Q: What does TASK on r2SCAN+rVV10 geometries give for 2H-MoTe$_{2}$:As (P63/mmc, [As] = 4.1×10²⁰ cm⁻³, 1.56% of Te sites) (bulk layered crystal, periodic array of neutral dopants, at the undoped r2SCAN+rVV10 lattice, no spin-orbit coupling) (remark: not checked against measurements)?
A: The energy of the conduction valley at K relative to the band edge (undoped host) is 0.027 eV, the change on doping in the energy of the conduction valley at K relative to the band edge is -0.020 eV, the depth of the valence valley at K below the valence band edge (undoped host) is 0.038 eV and the change on doping in the depth of the valence valley at K below the valence band edge is 0.057 eV.